## cobalt silicide (CoSi) (Pnma), (100)-oriented surface, 7.9 Å film
LDA results
remark: doubtful: it includes the strain energy of another functional's geometry
surface energy γ: 3.39 J/m2

## D03 Fe3Ge, (110)-oriented surface, 8.0 Å film
BEEF-vdW results
electronic DOS in a window of about ±0.2 eV centered on the Fermi energy: 0.942 states/eV per atom
electron spin polarization in an energy window around E_F: -35.90 %
largest atomic spin magnetic moment: 2.654 Bohr magnetons

## intermetallic Co3Cu4 (Imm2), (110)-oriented surface, 10.1 Å film
PBEsol results
vacuum work function: 5.03 eV

## titanium platinum nickel germanide (Ti2PtNiGe2) (Pm), point defect v_Pt^{0} (site 2 of 4), 48-atom cell, from the pure elements
r²SCAN+rVV10 results
formation enthalpy: 2.93 eV

## Y2PtSi3 (P6/mmm), Au substituting for Pt, 1 in 4
SOGGA results
electronic DOS in a window of about ±0.4 eV centered on the Fermi energy: 0.337 states/eV per atom

## Ba3MoO6 (C2/m), (010) surface, 9.1 Å film
PBEsol results
remark: doubtful: the cells may differ in a second way, such as a distortion that only some of them made, so their differences needn't come from the stated change
E_vac − E_VBM: 4.79 eV

## Y6As2Sb3Bi (P-1), neutral Bi-on-Sb antisite (site 1 of 2), 36-atom cell, from the pure elements
OFR2 results
remark: doubtful: it includes the strain energy of another functional's geometry
formation enthalpy: 0.55 eV

## lonsdaleite Ge, point defect Br_Ge, 1 in 48
HSE06 results
computed occupied-unoccupied gap: 0.000 eV

## lanthanum copper gallium germanide (LaCu2GaGe) (P4/nmm), (100)-oriented surface, 6.3 Å film
LDA results
remark: doubtful: it includes the strain energy of another functional's geometry
surface energy γ: 1.51 J/m2

## intermetallic Rh8Sn (I4/mmm), (100)-oriented surface, 8.1 Å film
HSE06 results
vacuum work function: 4.09 eV

## intermetallic Ru3CoAgAl5 (Cm), point defect Pd_Ru (next to 1 Ag, 7 Al, 2 Co and 4 Ru), 1 in 9
r²SCAN+rVV10 results
electronic DOS in a window of about ±0.4 eV centered on the Fermi energy: 0.396 states/eV per atom
electron spin polarization in an energy window around E_F: -17.43 %
total spin magnetic moment of the cell: 7.184 Bohr magnetons
largest atomic spin magnetic moment: 2.042 Bohr magnetons

## CuGa2AsS2 (I-4m2), point defect In_Ga, 1 in 10
WC results
computed occupied-unoccupied gap: 0.000 eV

## m-ZrO2, point defect Sn_Zr, 1 in 8
PBEsol results
substitution energy E_sub: 5.84 eV

## nickel boride (Ni2B) (I4/mcm), point defect Mn_Ni, 1 in 16
LDA results
remark: doubtful: it includes the strain energy of another functional's geometry
substitution energy E_sub: 0.62 eV

## titanium niobium molybdenum carbide (Ti2NbMoC4) (R-3m), (11-20)-oriented surface, 4.6 Å film
LDA results
electronic DOS in a window of about ±0.2 eV centered on the Fermi energy: 0.549 states/eV per atom

## intermetallic Ag3Cu2 (R-3m), (10-11)-oriented surface, 12.0 Å film
r²SCAN results
surface energy γ: 1.07 J/m2